First-principles data

## ordered Sr0.5Ca0.5Ga (space group No. 38), (0 1 0) facet, slab thickness = 4.1 Å
DFT (PBEsol) results
remark: doubtful
density of states N(E) averaged over approximately EF ± 0.2 eV: 0.482 states/eV per atom

## Ga3Ru2Ca (space group No. 63), (1 1 0) facet, slab thickness = 18.1 Å
mTASK results
density of states N(E) averaged over approximately EF ± 0.2 eV: 0.513 states/eV per atom

## CaRhSn2 (space group Cmcm), (001) surface, 11.2 Å film
SCAN+rVV10 results
density of states N(E) averaged over approximately EF ± 0.2 eV: 0.464 states/eV per atom

## GaPt2Si (space group No. 11), (0 0 1) facet, slab thickness = 6.2 Å
r2SCAN meta-GGA results
density of states N(E) averaged over approximately EF ± 0.2 eV: 0.366 states/eV per atom

## PtHfSr (space group No. 129)
r2SCAN meta-GGA results
density of states N(E) averaged over approximately EF ± 0.2 eV: 0.834 states/eV per atom

## TaAl6 (space group I4/mmm), (101) surface, 8.4 Å film
r2SCAN meta-GGA results
density of states N(E) averaged over approximately EF ± 0.2 eV: 0.545 states/eV per atom

## Al4NiRh2Ru (space group No. 99), (1 1 0) facet, slab thickness = 4.2 Å
HSE06 hybrid DFT results
density of states N(E) averaged over approximately EF ± 0.2 eV: 0.421 states/eV per atom

## Al2IrSc (space group No. 63), (0 0 1) facet, slab thickness = 10.5 Å
TM results
density of states N(E) averaged over approximately EF ± 0.2 eV: 0.523 states/eV per atom

## PdNbHf, (100) film, film thickness ~8 Å, plane indexed on the ordered lattice
r2SCAN meta-GGA results
density of states N(E) averaged over approximately EF ± 0.2 eV: 0.800 states/eV per atom

## AgCo3Nb2 (space group No. 40), (0 1 0) facet, slab thickness = 4.1 Å
DFT (PBEsol) results
density of states N(E) averaged over approximately EF ± 0.2 eV: 1.249 states/eV per atom
spin polarization near the Fermi level: -13.19 %
largest atomic spin magnetic moment: 1.284 Bohr magnetons

## HfPd4Al3 (space group R-3m), (11-20) surface, 8.8 Å film
r2SCAN meta-GGA results
remark: doubtful
density of states N(E) averaged over approximately EF ± 0.2 eV: 0.467 states/eV per atom

## RhRu5 (space group No. 12), (1 0 0) facet, slab thickness = 14.1 Å
DFT (PBEsol) results
density of states N(E) averaged over approximately EF ± 0.2 eV: 1.039 states/eV per atom

## AgZr2Sc6 (space group No. 189), (10-10) facet, slab thickness = 14.6 Å
HSE06 hybrid DFT results
density of states N(E) averaged over approximately EF ± 0.2 eV: 1.102 states/eV per atom

## Mg3RhCu2, (110) film, about 9 Å thick, with Zn for the outermost Mg
r2SCAN meta-GGA results
remark: doubtful
density of states N(E) averaged over approximately EF ± 0.2 eV: 0.493 states/eV per atom

## Ta8Sn (space group I4/mmm)
r2SCAN meta-GGA results
density of states N(E) averaged over approximately EF ± 0.2 eV: 0.976 states/eV per atom

## Rh5Ti (space group No. 65)
HSE06 hybrid DFT results
density of states N(E) averaged over approximately EF ± 0.2 eV: 0.712 states/eV per atom